DFT results

compound, symmetry, system, theory, remark, axial ¹⁹³Ir hyperfine coupling b (A∥ = a + 2b) [MHz]
3C-silicon carbide, #216, "Si-site Ir, 3C polytype, charge 0, spin 1/2, about Cs symmetry, nucleus: Ir with 4 C at 1.99 to 2.00 Å, part of the defect and with the most spin", DD-PBE0 on HSE06 geometries, "transition-metal guests' couplings missed their lab check; probably depends on the cell's size; the orbital term is left out, and may be large; the isotropic part lacks core polarization", 11.5
wurtzite gallium nitride, #186, "Ga-site Ir, charge 0, spin 1, about Cs symmetry, nucleus: Ir with 4 N at 2.02 to 2.13 Å, part of the defect and with the most spin", r²SCAN on HSE06 geometries, "transition-metal guests' couplings missed their lab check; the orbital term is left out, and may be large; the isotropic part lacks core polarization; in a test radical the isotropic part was over 25% off the all-electron value", -14.7
zinc-blende Si₀.₅Ge₀.₅, -, "Si-site Ir, an ordered alloy, charge 0, spin 1/2, about C3v symmetry, nucleus: Ir with 4 Ge at 2.38 to 2.39 Å, part of the defect and with the most spin", DD-PBE0 on HSE06 geometries, "transition-metal guests' couplings missed their lab check; the orbital term is left out, and may be large; the isotropic part lacks core polarization", 21.5